Simulation summary

rhombohedral Au₉BaSr₂ in R3̄m was studied in r²SCAN, where its quadrupole coupling size (Sr) equals 2.82 MHz and its highest NQR line (Sr) equals 0.470 MHz. Within r2SCAN+rVV10, triclinic C₃₀H₃₂N₄O₂S₂ in P1̄ is found to have a mean Bader basin volume (C) of 10.2 Å³, a mean Bader basin volume (H) of 6.0 Å³, a mean Bader basin volume (O) of 12.7 Å³, a mean Bader basin volume (N) of 14.5 Å³ and a mean Bader basin volume (S) of 31.1 Å³. Within r²SCAN, LaMn4P12 in Im-3 is found to have a mean Bader basin volume (La) of 18.6 Å³, a mean Bader basin volume (Mn) of 10.1 Å³ and a mean Bader basin volume (P) of 16.2 Å³. SrCu6Sb2 in P4/mmm was studied in r²SCAN, where its states at Fermi level with spin-orbit coupling equals 0.32 per eV per atom.